[r²SCAN + T-matrix and Boltzmann transport] ZnInGaO4 in R3m, rhombohedral, Be incorporated on the Ga sublattice, ordered model, charge -1, no free-carrier scattering, 1e20 defects/cm³ (remark: this method missed its lab check on dopants that give free carriers; the defect's scattering is probably a little low; the real, disordered material conducts heat much less well): average phonon-defect scattering rate at 1 THz due to force-constant changes only = 0.29 ns⁻¹, average phonon-defect scattering rate at 1.5 THz due to force-constant changes only = 1.9 ns⁻¹
[r²SCAN + T-matrix and Boltzmann transport] cubic AlAs, Ge incorporated on the As sublattice, charge +1, 2 unpaired electrons, no free-carrier scattering, 1e20 defects/cm³ (remark: this method missed its lab check on dopants that give free carriers; the defect's scattering is probably a little low; leaves out scattering by the defect's spin or reorientation; rough, as its electronic state depends on the k-points; sensitive to a small gap between the defect's levels): average phonon-defect scattering rate at 0.5 THz due to force-constant changes only = 0.069 ns⁻¹, average phonon-defect scattering rate at 1 THz due to force-constant changes only = 1.4 ns⁻¹, average phonon-defect scattering rate at 1.5 THz due to force-constant changes only = 12 ns⁻¹, average phonon-defect scattering rate at 2 THz due to force-constant changes only = 65 ns⁻¹, average phonon-defect scattering rate at 3 THz due to force-constant changes only = 83 ns⁻¹, average phonon-defect scattering rate at 4 THz due to force-constant changes only = 82 ns⁻¹
[r²SCAN + T-matrix and Boltzmann transport] AlSb in F-43m, cubic, W incorporated on the Al sublattice, charge +1, 2 unpaired electrons, no free-carrier scattering, 1e20 defects/cm³ (remark: this method missed its lab check on dopants that give free carriers; the defect's scattering is probably a little low; leaves out scattering by the defect's spin or reorientation): average phonon-defect scattering rate at 0.5 THz due to force-constant changes only = 0.039 ns⁻¹, average phonon-defect scattering rate at 1 THz due to force-constant changes only = 0.68 ns⁻¹, average phonon-defect scattering rate at 1.5 THz due to force-constant changes only = 5.5 ns⁻¹, average phonon-defect scattering rate at 2 THz due to force-constant changes only = 17 ns⁻¹, average phonon-defect scattering rate at 3 THz due to force-constant changes only = 34 ns⁻¹
[PBEsol (partly with r²SCAN force constants) + T-matrix and Boltzmann transport] zinc blende GaSb in F-43m, cubic, O incorporated on the Sb sublattice, charge -1, O relaxed off the site, no free-carrier scattering, 1e20 defects/cm³ (remark: the same calculation in r2SCAN missed its lab check on dopants that give free carriers; the defect's scattering is probably a little low; from a small supercell, whose images affect the defect strongly; the host's gap nearly or wholly closes in this functional; sensitive to a small gap between the defect's levels): average phonon-defect scattering rate at 0.5 THz due to force-constant changes only = 0.77 ns⁻¹, average phonon-defect scattering rate at 1 THz due to force-constant changes only = 42 ns⁻¹, average phonon-defect scattering rate at 1.5 THz due to force-constant changes only = 80 ns⁻¹, average phonon-defect scattering rate at 2 THz due to force-constant changes only = 110 ns⁻¹, average phonon-defect scattering rate at 3 THz due to force-constant changes only = 110 ns⁻¹
[HSE06 (partly with r²SCAN force constants) + T-matrix and Boltzmann transport] 4H-SiC, Fe incorporated on the Si sublattice, 4H polytype, hexagonal (h) Si site, charge +2, 2 unpaired electrons, no free-carrier scattering, 1e20 defects/cm³ (remark: the same calculation in r2SCAN missed its lab check on dopants that give free carriers; the defect's scattering is probably a little low; leaves out scattering by the defect's spin or reorientation; from a small supercell, whose images affect the defect strongly): average phonon-defect scattering rate at 2 THz due to force-constant changes only = 0.17 ns⁻¹, average phonon-defect scattering rate at 3 THz due to force-constant changes only = 0.84 ns⁻¹, average phonon-defect scattering rate at 4 THz due to force-constant changes only = 2.6 ns⁻¹, average phonon-defect scattering rate at 6 THz due to force-constant changes only = 14 ns⁻¹, average phonon-defect scattering rate at 8 THz due to force-constant changes only = 80 ns⁻¹, average phonon-defect scattering rate at 12 THz due to force-constant changes only = 75 ns⁻¹
[r²SCAN + T-matrix and Boltzmann transport] wurtzite InN in P6_3mc, hexagonal, Y incorporated on the In sublattice, neutral, 1e20 defects/cm³ (remark: this method missed its lab check): average phonon-defect scattering rate at 0.5 THz due to force-constant changes only = 0.018 ns⁻¹, average phonon-defect scattering rate at 1 THz due to force-constant changes only = 0.27 ns⁻¹, average phonon-defect scattering rate at 1.5 THz due to force-constant changes only = 1.3 ns⁻¹, average phonon-defect scattering rate at 2 THz due to force-constant changes only = 5.0 ns⁻¹, average phonon-defect scattering rate at 3 THz due to force-constant changes only = 9.0 ns⁻¹, average phonon-defect scattering rate at 4 THz due to force-constant changes only = 4.7 ns⁻¹
[PBEsol (partly with r²SCAN force constants) + T-matrix and Boltzmann transport] zinc blende ZnSe, Ga incorporated on the Zn sublattice, charge +1, no free-carrier scattering, 1e20 defects/cm³ (remark: the same calculation in r2SCAN missed its lab check on dopants that give free carriers; the defect's scattering is probably a little low): average phonon-defect scattering rate at 0.5 THz due to force-constant changes only = 0.0087 ns⁻¹, average phonon-defect scattering rate at 1 THz due to force-constant changes only = 0.13 ns⁻¹, average phonon-defect scattering rate at 1.5 THz due to force-constant changes only = 2.0 ns⁻¹, average phonon-defect scattering rate at 2 THz due to force-constant changes only = 20 ns⁻¹, average phonon-defect scattering rate at 3 THz due to force-constant changes only = 25 ns⁻¹